{"formula": "InGaZnO4", "sg": "P2/m", "case": "N on O's site next to Si on Ga's site, with its cations ordered, in its lowest form at each charge", "xc": "HSE06", "remark": "not checked against measurements", "lowest principal value of the force dipole tensor at defect charge q = 0 (positive when it dilates the crystal) [eV]": -6.7, "intermediate eigenvalue of the elastic dipole tensor in charge state 0 (positive for lattice expansion) [eV]": -3.9, "P_1 in the 0 charge state (elastic dipole principal values ordered P_1 ≥ P_2 ≥ P_3, positive for dilatation of the crystal) [eV]": 0.0}
{"formula": "silicon", "case": "antimony at a substitutional site next to a nitrogen interstitial defect (Sb_Si–N_i), q = 0", "xc": "r2SCAN", "remark": "such values missed their lab check; one k-point can split like atoms by about 0.3 eV; the frozen core may make Si's shifts 10 to 20% too large", "initial-state shift in Si 2p core-electron binding energy (ΔCEBE) from its perfect-crystal value, for a single atom 0.9 Å from the defect center [eV]": 0.35, "initial-state shift in Si 2p core-electron binding energy (ΔCEBE) from its perfect-crystal value, for a single atom 1.8 Å from the defect center [eV]": -0.24, "initial-state Si 2p core-level binding-energy shift relative to the perfect crystal, averaged over 2 atoms 2.8 Å from the defect center [eV]": -0.06, "initial-state Si 2p core-level binding-energy shift relative to the perfect crystal, averaged over 2 atoms 3.4 Å from the defect center [eV]": -0.19, "initial-state Si 2p core-level binding-energy shift relative to the perfect crystal, averaged over 2 atoms 3.6 Å from the defect center [eV]": 0.24, "initial-state shift in Si 2p core-electron binding energy (ΔCEBE) from its perfect-crystal value, for a single atom 3.9 Å from the defect center [eV]": 0.01}
{"formula": "monocation [CuBr(H2O)4]⁺ in water solution", "case": "square pyramidal, doublet", "xc": "ωB97M-V/SMD//B3LYP-D4 with 12 explicit outer waters", "summed IAO partial charge of the outer waters [e]": 0.41}
{"formula": "orthorhombic HZO", "sg": "Cmmm", "case": "gadolinium at the hafnium position (GdHf), dopant-favourable growth limit, (Δμ_Gd, Δμ_Hf) = (-7.92, -9.21) eV with respect to the elements", "xc": "r2SCAN with HSE06 band edges", "remark": "the host itself is unstable; the chemical potentials are unsure; the guest's 4f shell is frozen; not checked against measurements", "formation energy E_f of the defect with charge +1 for a Fermi level at the top of the valence band [eV]": 2.36, "formation energy E_f of the defect with charge -1 for a Fermi level at the top of the valence band [eV]": 2.72, "formation energy (E_F = E_g/2) [eV]": 0.07}
{"formula": "hydroxylated m-ZrO2(-111), bridging OH coverage 4.5 nm⁻²", "case": "reaction O-H* + HfCp(NMe2)3 → O-Hf(C5H5)(NMe2)2* + HNMe2 (HfCp(NMe2)3 = (cyclopentadienyl)tris(dimethylamido)hafnium), 1.33 nm² surface unit cell", "xc": "optB88-vdW//r2SCAN+rVV10", "remark": "r2SCAN+rVV10 missed its lab check on barriers; a lower, reacted state exists; includes a rearrangement of the surface", "barrier height measured from the adsorbed state [eV]": 0.07}
{"formula": "4H-silicon carbide", "case": "nitrogen at the carbon position next to a carbon vacancy (NC–VC), 4H, q = 0, Cs symmetry", "xc": "r2SCAN", "mean N–Si distance (defect N to 3 Si neighbours) [Å]": 1.802, "net integrated spin magnetization [μB]": 1}
{"formula": "gaseous GaCl2(NMe3)⁺", "case": "singlet, cation of: dichloro(trimethylamine)gallium", "xc": "ωB97X-D3(BJ)", "center–ligand internuclear distance R(Ga–Cl) [Å]": 2.079, "interatomic distance d(Ga-N) [Å]": 1.975, "Cl–Ga–Cl interatomic angle [°]": 133, "smallest angle between Ga–Cl and Ga–N bonds at the same Ga atom [°]": 112, "largest chlorine–gallium–nitrogen bond angle [°]": 115}
{"formula": "cubic molybdenum", "sg": "Im-3m", "case": "H in an interstitial site at the coherent twin boundary with (112) twin plane", "xc": "PBEsol on r2SCAN geometries", "remark": "not checked against measurements", "E_seg at the most favorable fault site, negative for attraction to the fault [eV]": -0.580}
{"formula": "reaction SiH3I* → SiH3* + I* on Si-terminated ZrSi2(021) (axes c < a < b)", "xc": "harmonic transition-state theory on RPBE//rev-vdW-DF2", "log10 of the forward rate constant in s⁻¹ at 200 °C": 11.5, "log10 of the forward rate constant in s⁻¹ at 300 °C": 11.7, "log10 of the forward rate constant in s⁻¹ at 400 °C": 11.7, "base-10 logarithm of the per-site reverse rate constant in s⁻¹ at 300 °C and unit coverages": -1.3, "reactive sticking coefficient at 300 °C (log10)": -5.8}
{"formula": "a-Al2O3 with a surface OH coverage of 7.2 per nm²", "case": "MoO2Cl2 adsorbed on a full inhibitor layer of dichlorodimethylsilane (bound by SiMe2Cl2 + H* → SiC2H6Cl* + HCl; 3.6 per nm²), less one molecule per cell,, 10 Pa gas pressure, 1.11 nm² cell", "xc": "transition-state theory on HSE06-D3(BJ)//r2SCAN+rVV10", "remark": "not checked against measurements; one patch of a glass that a learned potential made; the slab has a lower form; with estimated vibrations", "log10 of the equilibrium site occupancy (fraction of sites) by the intact molecule at 400 °C, neglecting reactions": -7.1}
{"formula": "polar o-phase (Pca21) HfO2 (101) film with 8 layers of metal ions and vacuum on both sides", "case": "polar axis ∥ c, 1 O removed and 1 NH put in instead at each surface of a 36 Å² cell", "xc": "one-shot HSE06 on r2SCAN+rVV10 orbitals and geometries", "remark": "this method missed its lab check; it may have no barrier to the lower form; sensitive to the arrangement of H; only metastable; the k-mesh can miss a band edge", "bulk-referenced IP on the positive side of the polarization [eV]": 6.09, "ionisation energy from the bulk band edge (polarisation's negative face) [eV]": 7.96}
{"formula": "missing O atom near the interface of amorphous Al2O3 with amorphous SiO2", "case": "2.1 Å from interface 2 in a-Al2O3, coordinated by 3 Al", "xc": "HISS", "remark": "one site in one model; includes a wider rearrangement of the stack; the same calculation in HSE06 missed its lab check", "U_eff (q = 0) [eV]": 2.65}
{"formula": "cubic boron phosphide", "sg": "F-43m", "case": "full 60° dislocation, Burgers vector 1/2⟨110⟩, line along ⟨110⟩, glide plane (111), core structure: glide set, with a 5/7 ring and a single period, dipole array with cores 16 Å apart", "xc": "r2SCAN", "remark": "not checked against measurements; the cell has little or no gap, so it may not be converged", "smallest B-P bond distance at the P core of the dislocation [Å]": 1.88, "largest B–P bond distance at the P core [Å]": 2.24, "d_P-P (P core) [Å]": 2.19}
{"formula": "Nb", "sg": "Im-3m", "case": "S on Nb's site at the top of the slip by 1/2[1-11] on (110)", "xc": "PBEsol on r2SCAN geometries", "remark": "not checked against measurements; a lower structure may be missing", "segregation energy at the site closest to the fault plane (negative = bound) [eV]": -0.621}
{"formula": "amorphous In-Ga-Zn oxide (In:Ga:Zn = 3:1:1)", "case": "In atom (bonded to 6 O; 3.58 Å from the defect) at an O vacancy (charge +2; the missing O was bonded to 4 In; nearest metals In at 2.3 Å, In at 2.4 Å, In at 2.5 Å, In at 2.6 Å and In at 3.6 Å)", "xc": "r2SCAN", "remark": "such values missed their lab check, which had only other elements; a learned potential made the glass; the sign means little, as η is near 1", "C_Q(¹¹⁵In) [MHz]": -126, "asymmetry parameter η of the electric field gradient tensor": 0.95}
{"formula": "single Y atom on freestanding 1H-WS2 monolayer with two adjacent S column vacancies (four S atoms missing)", "case": "at its adsorption site", "xc": "r2SCAN+rVV10", "remark": "this method missed its lab check", "distance from the sheet's mid-plane [Å]": 2.28}